Computed values

Task: estimate the r2SCAN+rVV10 result for the reaction O-H* + SiH3(NEt2) → O-SiH3* + HNEt2 (first ligand exchange) on amorphous SiO<sub>2</sub> surface with an OH density of 4.1 nm⁻² (1.45 nm² cell) (remark: not checked against measurements; one patch of a glass that a learned potential made).
Answer: pre-reaction adsorption energy, negative when bound -1.11 eV, energy of the separated products relative to the separated reactants -0.69 eV, overall reaction energy at the best site found, separated reactants to separated products -0.80 eV, energy of the adsorbed products relative to the separated reactants, before desorption -1.24 eV and desorption energy of the gaseous product 0.56 eV

Task: estimate the RPBE//r2SCAN+rVV10 result for the reaction N-H* + Zr(NMe2)4 → N-Zr(NMe2)3* + HNMe2 (first ligand exchange) on Si(100)-(2×1), with one NH2 and one H on each dimer, and every NH2 on the same side of the row (1.18 nm² cell) (remark: not checked against measurements).
Answer: reactant E<sub>ad</sub> (negative for exothermic adsorption) 0.70 eV, reaction energy with reactants and products at infinite separation 0.19 eV, reaction energy ΔE at the best site sampled, with reactants and products at infinite separation 0.19 eV, reaction energy ΔE<sub>r</sub> before product desorption, referenced to the separated reactants 0.78 eV and desorption energy of the gas-phase product -0.59 eV